## Y7Mg3Ru4Cl2 (P4mm)
r2SCAN+rVV10 results
net magnetic moment μ: 0.00 μB per atom

## Li2PdPt (Imm2)
DFT (r2SCAN) results
calculated band gap: 0.00 eV

## CaLiN (No. 131)
DFT (r2SCAN) results
ν_NQR(⁷Li): 0.378 MHz
⁷Li quadrupolar coupling constant: 0.754 MHz

## Si2BAs (I-42d)
DFT (r2SCAN) results
formation energy from the elements: -0.10 eV atom⁻¹

## Ge2I5K (No. 140)
r2SCAN+rVV10 results
average electron effective mass: 0.27 mₑ

## Li2ThP2 (P-3m1)
HSE06+D3 results
remark: without LO-TO splitting
ω_max(Γ): 420 1/cm

## LiSnCl3 (R3c)
r2SCAN+rVV10 results
net magnetic moment μ: 0.00 μB per atom

## Ca2LiO4Sc (No. 5)
DFT (r2SCAN) results
mass per unit volume: 3.39 g/cm³
E_coh per atom: 5.76 eV atom⁻¹